{"formula": "YScGe₂O₇", "sg": "C2, #5", "xc": "r2SCAN meta-GGA", "hole eff. mass (directional harmonic avg.) [mₑ]": 1.890}
{"formula": "K₃RbBeSb₂", "sg": "R3m, #160", "xc": "r2SCAN+D3(BJ)", "remark": "doubtful", "hole eff. mass (directional harmonic avg.) [mₑ]": 1.987}
{"formula": "PdAs₂", "sg": "C2/c, #15", "xc": "r2SCAN meta-GGA", "hole eff. mass (directional harmonic avg.) [mₑ]": 0.257, "Hill shear modulus [GPa]": 46.51, "VRH-averaged elastic modulus E [GPa]": 118.8, "Poisson's ratio (Voigt–Reuss–Hill average)": 0.278, "longitudinal acoustic velocity (polycrystalline average) [km s⁻¹]": 4.607}
{"formula": "SnPb₄Se₂Te₃", "sg": "R3m, #160", "xc": "BLYP", "hole eff. mass (directional harmonic avg.) [mₑ]": 0.115}